Computed values

## SmCsO2 in R-3m, rhombohedral
MACE-MPA-0 (machine-learned potential) results
GH: 37.24 GPa
Hill Young's modulus EH: 94.42 GPa
stiffness matrix element C11: 155.0 GPa
stiffness matrix element C12: 47.53 GPa
stiffness matrix element C13: 25.34 GPa
stiffness matrix element C33: 114.6 GPa

## In2NaAgTe4 in I-4, tetragonal
PET-OMat-S+D3(BJ) (machine-learned potential) results
GH: 4.79 GPa
Hill Young's modulus EH: 13.69 GPa
stiffness matrix element C11: 37.99 GPa
stiffness matrix element C12: 28.06 GPa
stiffness matrix element C13: 29.86 GPa
stiffness matrix element C33: 34.82 GPa

## GaTlF6 in R-3, rhombohedral
SevenNet-l3i5 (machine-learned potential) results
GH: 23.80 GPa
Hill Young's modulus EH: 55.37 GPa
stiffness matrix element C11: 51.99 GPa
stiffness matrix element C12: -2.63 GPa
stiffness matrix element C13: 25.35 GPa
stiffness matrix element C33: 71.34 GPa

## MgZrS2 in P63/mmc, on the lattice of MgZrSe2
DFT-PBEsol results
GH: 42.74 GPa
Hill Young's modulus EH: 102.1 GPa
stiffness matrix element C11: 111.6 GPa
stiffness matrix element C12: 19.79 GPa
stiffness matrix element C13: 26.09 GPa

## Zr2Y2Se7 in C2/m, monoclinic
MACE-MPA-0 (machine-learned potential) results
GH: 11.61 GPa
Hill Young's modulus EH: 31.05 GPa
VRH Poisson's ratio: 0.337
polycrystalline P-wave velocity: 3.372 km/s
transverse acoustic velocity vT in polycrystalline form: 1.673 km/s
Debye temperature from elastic constants: 173.9 K

## PbZn2O3 in Immm
optB88-vdW results
GH: 47.24 GPa
Hill Young's modulus EH: 126.3 GPa
VRH Poisson's ratio: 0.336
polycrystalline P-wave velocity: 4.802 km/s
transverse acoustic velocity vT in polycrystalline form: 2.384 km/s

## CuBaTeO6 in P-31c, trigonal
MACE-MPA-0 (machine-learned potential) results
GH: 31.28 GPa
Hill Young's modulus EH: 82.98 GPa
highest phonon frequency at q = 0 for the cell used in the calculation: 620.8 cm^-1
relative energy E_rel (reference: P312 ordering): -0.512 meV/atom
VRH Poisson's ratio: 0.326
polycrystalline P-wave velocity: 4.875 km/s

## Zr3YN4 in P6_3/mmc, hexagonal
PET-OMAD-S (machine-learned potential) results
GH: 136.4 GPa
Hill Young's modulus EH: 338.1 GPa
stiffness matrix element C11: 385.0 GPa
stiffness matrix element C12: 123.2 GPa
stiffness matrix element C13: 137.0 GPa
stiffness matrix element C33: 379.9 GPa